Computed values

ωB97M-V//ωB97X-D3(BJ) gives gaseous BCl2(OPh) (name: dichloro(phenoxy)borane) an RMS radius of the excess-electron orbital in the relaxed anion of 1.9 Å. ωB97M-V//ωB97X-D3(BJ) gives gaseous SnHEt3 (name: triethylhydridotin) (remark: the ion is at best metastable) an RMS radius of the excess-electron orbital in the relaxed anion of 2.4 Å. ωB97M-V//ωB97X-D3(BJ) gives gaseous InMe2(NHtBu) (name: (tert-butylamido)dimethylindium) an RMS radius of the excess-electron orbital in the relaxed anion of 2.4 Å. ωB97M-V//ωB97X-D3(BJ) predicts that gaseous CoH(CO)3 (name: tricarbonylhydridocobalt) has an RMS radius of the excess-electron orbital in the relaxed anion of 1.8 Å. ωB97M-V//ωB97X-D3(BJ) predicts that gaseous Ir(NMe2)3 (name: tris(dimethylamido)iridium) has an RMS radius of the excess-electron orbital in the relaxed anion of 1.9 Å. ωB97M-V//ωB97X-D3(BJ) predicts that gaseous SiMe2(OMe) (name: methoxodimethylsilicon) has an RMS radius of the excess-electron orbital in the relaxed anion of 1.9 Å. ωB97M-V//ωB97X-D3(BJ) gives gaseous HfF4(PMe3) (name: tetrafluoro(trimethylphosphine)hafnium) (remark: the ion is at best metastable) an RMS radius of the excess-electron orbital in the relaxed anion of 2.3 Å. ωB97M-V//ωB97X-D3(BJ) predicts that gaseous RhI(CO)3 (name: tricarbonyliodorhodium) has an RMS radius of the excess-electron orbital in the relaxed anion of 2.2 Å. ωB97M-V//ωB97X-D3(BJ) gives gaseous Si(O)Me2 (name: dimethyloxosilicon) an RMS radius of the excess-electron orbital in the relaxed anion of 2.1 Å. ωB97M-V//ωB97X-D3(BJ) predicts that gaseous SiMe2(OSiMe3) (name: dimethyl(trimethylsiloxo)silicon) has an RMS radius of the excess-electron orbital in the relaxed anion of 1.9 Å. ωB97M-V//ωB97X-D3(BJ) gives gaseous CClBr2I (name: dibromochloroiodomethane) an RMS radius of the excess-electron orbital in the relaxed anion of 2.2 Å. ωB97M-V//ωB97X-D3(BJ) predicts that gaseous RhCl(PF3)2 (name: chlorobis(trifluorophosphine)rhodium) has an RMS radius of the excess-electron orbital in the relaxed anion of 1.9 Å.